According to DFT-r2SCAN, monoclinic ZnPtO2 (Pm, #6) has a formation energy from the elements of -0.99 eV atom⁻¹.